First-principles data

Formula; System; Theory; Remark; Ga 1s BE shift (initial state only) vs. mean Ga BE of the defect-free film [eV]; Defect-induced initial-state shift in the Ga 1s binding energy of the same atom [eV]
low-density a-InGaZnO4 (ρ = 5.24 g/cm³); "Ga atom (bonded to 4 O; 3.77 Å from the defect) at an O vacancy holding one H (charge -1; as H on metal; the missing O was bonded to 1 In, 1 Ga and 1 Zn; nearest metals Ga at 1.8 Å, Zn at 2.1 Å, In at 2.3 Å, Zn at 2.9 Å and Zn at 3.2 Å)"; r2SCAN meta-GGA; "not checked against measurements; a learned potential made the glass; it may ionize in a larger cell; metals trap two of the electrons, and in HSE06 such forms are almost never as stable as charge +1; without the cell's charged background, about 0.2 eV higher per unit of positive charge; with the core hole its sign may differ"; -0.08; 0.21